Computed values

DFT-HSE06 gives the (010) surface of In3Se2S2 [C2/m] (3.9 Å film) (remark: doubtful: it includes the strain energy of another functional's geometry) a surface energy per unit area of 0.3 J/m².
DFT-PBEsol gives the (101) face of Ti3GaN [P4/mbm] (13.5 Å film) a surface energy per unit area of 2.5 J/m².
DFT-r2SCAN gives the (010) face of IrTe5 [C2/m] (8.1 Å film) a surface energy per unit area of 0.6 J/m².
DFT-PBEsol predicts that the (110) face of Sc2PtPd [Fm-3m] (9.2 Å film) has a surface energy per unit area of 1.3 J/m².
DFT (LDA) gives the (100) face of MnNi3 [I4/mmm] (7.0 Å film) (remark: not the ground state; doubtful: it includes the strain energy of another functional's geometry) a surface energy per unit area of 2.9 J/m².
PET-MAD-S 1.6 (machine-learned potential) gives the (001) surface of CsAgBr2 [P4/nmm] (10.1 Å film) a surface energy per unit area of 0.1 J/m².
DFT-PBEsol predicts that the (101) face of Y2Pd2Al [P4/mbm] (11.7 Å film) has a surface energy per unit area of 1.4 J/m².
LAK gives the (010) face of Bi2S2Se [Immm] (11.1 Å film) (remark: doubtful: it includes the strain energy of another functional's geometry) a surface energy per unit area of 0.2 J/m².
DFT-HSE06 predicts that the (110) face of La2YNi [P4mm] (9.8 Å film) (remark: doubtful: it includes the strain energy of another functional's geometry) has a surface energy per unit area of 0.7 J/m².
HISS gives the (101) surface of BeAg2I4 [I-42m] (16.7 Å film) (remark: doubtful: it includes the strain energy of another functional's geometry) a surface energy per unit area of 0.1 J/m².
PBEsol+SOC gives the (110) surface of CoPt4Zn [P4/mmm] (5.8 Å film) a surface energy per unit area of 2.3 J/m².
DFT-HSE06 gives the (10-10) face of Sc3IrGa5 [P-62m] (22.8 Å film) (remark: doubtful: it includes the strain energy of another functional's geometry) a surface energy per unit area of 1.6 J/m².
DFT-HSE06 predicts that the (11-20) face of K4BeP2 [R-3m] (5.5 Å film) has a surface energy per unit area of 0.2 J/m².
DFT-r2SCAN predicts that the (010) surface of MnIr5 [Cmmm] (17.0 Å film) (remark: doubtful: it includes the strain energy of another functional's geometry) has a surface energy per unit area of 3.0 J/m².
DFT (LDA) predicts that the (10-10) face of wurtzite cadmium oxide (12.6 Å film) has a surface energy per unit area of 1.0 J/m². When CdO (Fm-3m) is measured, the mean surface energy is 0.5 J/m² (rough surface enthalpy from heat of dissolution of powder, heat of solution calorimetry).
DFT-HSE06 gives the (11-20) surface of Na2ThF6 [P-31m] (5.6 Å film) a surface energy per unit area of 0.3 J/m².
DFT-PBEsol gives the (001) face of Sr2Bi3 [Pnna] (9.9 Å film) (remark: doubtful: the cells may differ in a second way, such as a distortion that only some of them made, so their differences needn't come from the stated change) a surface energy per unit area of 0.7 J/m².
DFT-r2SCAN gives the (111) face of Cu2P [Fm-3m] (6.2 Å film) a surface energy per unit area of 0.9 J/m².
DFT-PBEsol predicts that the (010) face of Pt5In [Cmmm] (6.0 Å film) has a surface energy per unit area of 2.1 J/m².
DFT-PBEsol gives the (11-20) face of Ti4InC2P [P-6m2] (7.8 Å film) a surface energy per unit area of 2.4 J/m².
MACE-MPA-0 (machine-learned potential) gives the (100) face of Co4Pt3 [I4/mmm] (4.0 Å film) a surface energy per unit area of 2.2 J/m².
DFT-PBEsol predicts that the (110) face of aluminum arsenide (AlAs) (16.1 Å film) has a surface energy per unit area of 0.8 J/m².
PET-OMAD-S (machine-learned potential) gives the (11-20) face of La2PtSe [P6_3/mmc] (8.2 Å film) a surface energy per unit area of 0.8 J/m².
PET-OMat-S (machine-learned potential) predicts that the (111) face of BaBi3 [Pm-3m] (11.7 Å film) has a surface energy per unit area of 0.2 J/m².